SnSSe (P-3m1): calculated and measured properties

Lattice constant a
- lab: 3.716 Å (CdI2 type (C6))
- lab: 3.708 Å (hexagonal, single crystal, first of two samples)
- lab: 3.723 Å (CdI2 type (C6))
- calculated, PBE+D3(BJ): 3.754 Å
- calculated, rev-vdW-DF2: 3.774 Å
- calculated, r2SCAN+D3(BJ): 3.742 Å

Lattice constant c
- lab: 6.047 Å (CdI2 type (C6))
- lab: 6.048 Å (single crystal)
- calculated, r2SCAN+D3(BJ): 12.18 Å
- calculated, PBE+D3(BJ): 11.81 Å